Simulation summary

At the rev-vdW-DF2 level, atomic H adsorbed on Al-terminated γ-TiAl(110) precovered with 7.3 I per nm² (slab area 1.37 × 10⁻¹⁴ cm² per cell) (remark: the surface itself rearranges; the layer rearranges into a lower form than its reference; an adsorbed state may be short-lived; the search may have missed a lower arrangement of the layer; may include a further rebuilding of the surface) shows a Bader charge on the adsorbate (net) of -0.71 e, a Δφ on adsorption of 0.04 eV and a highest harmonic vibrational frequency of the adsorbate of 1244 cm⁻¹.
At the r2SCAN+rVV10 on rescaled rev-vdW-DF2 geometries level, the Sc_Ni defect 0.3 Å beneath the Ni/Si-terminated (111) surface of NiSi (indexed with b < a < c, Sc off-site after relaxation) (remark: the same calculation in rev-vdW-DF2 missed its lab check on pure metals; a host atom moved far off its site; reference state: metastable, as a structure with a displaced host atom lies lower) shows a segregation energy relative to the equivalent site 4.0 Å below the surface (negative if this site is favored) of -2.29 eV.
According to rev-vdW-DF2, In/θ-TaN(0001) (single adatom, clean Ta-terminated surface) (remark: the same calculation in r2SCAN+rVV10 missed its lab check on barriers) has a ΔE$_{hop}$, easy direction of 0.080 eV.
According to r2SCAN + Kubo-Greenwood on PBEsol geometries, amorphous solid Ta$_{72}$Ti$_{18}$N$_{10}$ (rapidly cooled from the melt, vibrations excluded) (remark: this method missed its lab check on glasses; a learned potential made the glass) has a ρ$_{0}$ of 154 μΩ cm.
At the DFT-HSE06 level, zirconium at the silicon position next to lithium at an interstitial site (Zr$_{\mathrm{Si}}$–Li$_{\mathrm{i}}$) in α-quartz SiO$_{2}$ (charge 0, spin 1/2, about C2 symmetry, nucleus: O with 2 Si at 1.60 to 1.62 Å, 3.86 Å from the atom with the most spin, mean of 2 alike) shows a ¹⁷O isotropic hyperfine coupling constant of -1.95 MHz, an electron–nuclear dipolar coupling constant T for ¹⁷O (A∥ = A$_{iso}$ + 2T) of -0.21 MHz, a quadrupolar coupling constant χ of oxygen-17 of -5.05 MHz, a η$_{EFG}$ of 0.31 and a spin density integrated over the atom's Voronoi cell of 0.001 electrons.
According to PBEsol on HSE06 geometries, magnesium at the gallium position next to tin at the gallium position (Mg$_{\mathrm{Ga}}$–Sn$_{\mathrm{Ga}}$) in β-Ga$_{2}$O$_{3}$ (C2/m) (charge +1, spin 1/2, on the Ga site with 6 O at a mean 2.00 Å and the Ga site with 6 O at a mean 2.00 Å, about C1 symmetry, nucleus: O with 3 Ga at 1.84 to 1.96 Å, 3.03 Å from the atom with the most spin) has a ¹⁷O isotropic hyperfine coupling constant of -4.52 MHz, an electron–nuclear dipolar coupling constant T for ¹⁷O (A∥ = A$_{iso}$ + 2T) of -8.66 MHz, a quadrupolar coupling constant χ of oxygen-17 of 4.05 MHz and a spin density integrated over the atom's Voronoi cell of 0.055 electrons.
At the PBEsol on HSE06 geometries level, substitutional magnesium next to substitutional tin (Mg$_{\mathrm{C}}$–Sn$_{\mathrm{C}}$) in cubic diamond (C) (-1 charge state, S = 1/2, symmetry close to C1) shows a total spin-up minus spin-down population of the C atoms of 0.98 electrons, a total spin-up minus spin-down population of the Mg atoms of 0.02 electrons and a total spin-up minus spin-down population of the Sn atoms of 0.01 electrons.
According to PBEsol on HSE06 geometries, potassium at the gallium position (K$_{\mathrm{Ga}}$) in GaN (charge 0, spin 1, about Cs symmetry, nucleus: N with 3 Ga at 1.94 to 1.96 Å and 1 K at 2.35 Å, with the most spin, mean of 2 alike) has an isotropic part of the nitrogen-14 hyperfine tensor of 9.22 MHz, a ¹⁴N anisotropic hyperfine constant b (A∥ = a + 2b) of 14.1 MHz, a C$_{Q}$(¹⁴N) of 1.89 MHz and a spin density integrated over the atom's Voronoi cell of 0.600 electrons.
At the r2SCAN+rVV10 level, the reaction AlMe2(OiPr) → AlMe(OiPr)* + Me* (dissociative adsorption) on TiN(100) surface without adsorbates (slab model with a 1.16 nm² lateral cell) (remark: its electronic state is in doubt) shows a ZPE contribution to the surface reaction barrier E$_{a}$, referenced to the adsorbed reactant of -0.05 eV, a difference in zero-point energy between the transition state and the separated reactants of -0.01 eV and a ZPE contribution to the overall reaction energy, from the separated reactants to the product of 0.00 eV.
According to r2SCAN with HSE06 band edges + a hydrogenic model with r2SCAN's band mass, iodine at the sulfur position (I$_{\mathrm{S}}$) in cubic ordered ZnSe$_{0.25}$S$_{0.75}$ (P$\bar{4}$3m) (ordered alloy, under the most favorable growth conditions for the defect, Δμ_I = -1.06 eV and Δμ_S = -1.97 eV relative to the elemental phases) (remark: not converged with the cell's size; not checked against measurements) has a charge-state 0 formation energy (E$_{F}$ at the VB maximum) of 1.85 eV.
At the rev-vdW-DF2 level, the reaction CH3OH* → CH3* + OH* on Mo(110) precovered with 4.5 N(CH3)2 per nm² (1.12 nm² cell) (remark: this method missed its lab check on clean surfaces' barriers; the layer rearranges into a higher form than its reference, and a lower one may exist; only an estimate, as no saddle converged; it binds differently on the clean surface) shows a change in transition-state energy from the clean surface, with both energies relative to the gas of 0.42 eV.
At the PBEsol + non-self-consistent spin-orbit coupling on rescaled r2SCAN geometries level, trigonal Ta$_{2}$N (P$\bar{3}$m1) (remark: not checked against measurements) shows a bulk ballistic conductance per unit area along [0001] at room temperature of 0.859 ×10¹⁵ S/m².